Simulation summary

Ba₃ScAlO₆ [Cmcm, no. 63] was studied in SevenNet-0 (machine-learned potential), where its transverse speed of sound in a polycrystal equals 2.845 km/s and its elastic Debye temperature equals 374.3 K.

Ca₂CuFeO₃Se [P4/nmm, no. 129] was studied in r2SCAN, where its transverse speed of sound in a polycrystal equals 3.297 km/s and its elastic Debye temperature equals 451.7 K.

Within PET-MAD-S 1.6 (machine-learned potential), Pb3Sn2S3TeSe [Cm] is found to have a transverse speed of sound in a polycrystal of 1.552 km/s and an elastic Debye temperature of 169.1 K.

Within PET-OMAD-S (machine-learned potential), Hf3ZrV4C6N2 [Pm] is found to have a transverse speed of sound in a polycrystal of 4.364 km/s and an elastic Debye temperature of 660.5 K.

Mn3Al3Si2Ge [Fmm2] was studied in SevenNet-0 (machine-learned potential), where its transverse speed of sound in a polycrystal equals 3.080 km/s and its elastic Debye temperature equals 442.1 K.

Within MACE-MPA-0+D3(BJ) (machine-learned potential), Ba₂SrIn₂As₂P₂ [Cm, no. 8] is found to have a transverse speed of sound in a polycrystal of 2.050 km/s and an elastic Debye temperature of 222.4 K.

Within MACE-MPA-0 (machine-learned potential), Nb₂TeS₂ [Cm, no. 8] (remark: doubtful: it relaxed to a cell whose proportions differ from the given one's by over 8%) is found to have a transverse speed of sound in a polycrystal of 1.724 km/s and an elastic Debye temperature of 199.5 K.

Within PET-OMat-S (machine-learned potential), ordered Ti₃Mo₁.₅W₀.₅Rh [I4mm, no. 107] is found to have a transverse speed of sound in a polycrystal of 2.154 km/s and an elastic Debye temperature of 290.7 K.

Within MACE-MPA-0 (machine-learned potential), Mg₂ZnNiO₄ [Cmmm, no. 65] (remark: not the ground state) is found to have a transverse speed of sound in a polycrystal of 4.364 km/s and an elastic Debye temperature of 675.4 K.

Within HISS, AgAu₃Sn₄Sb₄ [P-43m, no. 215] is found to have a transverse speed of sound in a polycrystal of 0.632 km/s and an elastic Debye temperature of 72.57 K.

Within EAM (force field), Co₄Cu₃PtNi₆ [P1, no. 1] is found to have a transverse speed of sound in a polycrystal of 2.649 km/s and an elastic Debye temperature of 394.1 K.

YLu₂Au₅ [Amm2, no. 38] was studied in PBEsol, where its transverse speed of sound in a polycrystal equals 1.663 km/s and its elastic Debye temperature equals 202.1 K.

ordered Sr₁.₅Ca₀.₅GeO₄ [Amm2, no. 38] was studied in MACE-MPA-0 (machine-learned potential), where its transverse speed of sound in a polycrystal equals 3.548 km/s and its elastic Debye temperature equals 498.3 K.

Ta₄CrW₃N₄ [I4mm, no. 107] was studied in r2SCAN, where its transverse speed of sound in a polycrystal equals 3.476 km/s and its elastic Debye temperature equals 501.1 K.

Within MACE-MPA-0 (machine-learned potential), ordered HfTa₀.₂₅Nb₀.₇₅N [I4mm, no. 107] is found to have a transverse speed of sound in a polycrystal of 2.822 km/s and an elastic Debye temperature of 391.3 K.

La₂Y₂PtCu₃ [Pmm2, no. 25] was studied in HSE06, where its transverse speed of sound in a polycrystal equals 1.634 km/s and its elastic Debye temperature equals 190.0 K.

RbK₂Ag₃C₆ [C2/m, no. 12] was studied in MACE-MPA-0 (machine-learned potential), where its transverse speed of sound in a polycrystal equals 2.456 km/s and its elastic Debye temperature equals 276.3 K.

Within r2SCAN, B5P2AsSb2 [P1] is found to have a transverse speed of sound in a polycrystal of 5.036 km/s and an elastic Debye temperature of 676.8 K.

Within r2SCAN, RbKMgSnTe4 [I222] is found to have a transverse speed of sound in a polycrystal of 1.574 km/s and an elastic Debye temperature of 157.4 K.

Within PET-MAD-S 1.6 (machine-learned potential), Nb₃V₃C₄ [Amm2, no. 38] is found to have a transverse speed of sound in a polycrystal of 3.407 km/s and an elastic Debye temperature of 516.3 K.

MnBe₅Te₆ [Cm, no. 8] was studied in HSE06, where its transverse speed of sound in a polycrystal equals 2.589 km/s and its elastic Debye temperature equals 297.2 K.

ordered MnAl₀.₂₅Ga₀.₇₅Ge [I4mm, no. 107] was studied in PET-OMat-S (machine-learned potential), where its transverse speed of sound in a polycrystal equals 2.765 km/s and its elastic Debye temperature equals 371.9 K.

Within HSE12s, Ca2MgZnN [P4/mmm] is found to have a transverse speed of sound in a polycrystal of 3.542 km/s and an elastic Debye temperature of 425.1 K.

Hf5ZrB3N2 [P1] was studied in PET-OMat-S (machine-learned potential), where its transverse speed of sound in a polycrystal equals 3.192 km/s and its elastic Debye temperature equals 433.5 K.